Computed values

## AsP3 in R3, rhombohedral
r²SCAN results
wavenumber of the lowest-lying optical phonon at the Brillouin zone centre (negative if imaginary): 190.7 cm⁻¹
lattice thermal conductivity (κxx + κyy + κzz)/3 at room temperature: 23.36 W/mK
in-plane (⊥ c) lattice thermal conductivity at room temperature: 23.80 W/mK
c-axis lattice thermal conductivity at room temperature: 22.48 W/mK
κl,avg (300 K, no isotope scattering): 23.36 W/mK

## Sc2TeS in P63/mmc, hexagonal
LDA results
wavenumber of the lowest-lying optical phonon at the Brillouin zone centre (negative if imaginary): 88.47 cm⁻¹

## Ti5VAl2C4 in P-3m1
MACE-MPA-0 (machine-learned potential) results
wavenumber of the lowest-lying optical phonon at the Brillouin zone centre (negative if imaginary): 64.24 cm⁻¹

## PdGe2TeS4Se in P1, triclinic, cell parameters taken from PdPt2TeS4Se
r²SCAN+D3(BJ) results
wavenumber of the lowest-lying optical phonon at the Brillouin zone centre (negative if imaginary): 93.91 cm⁻¹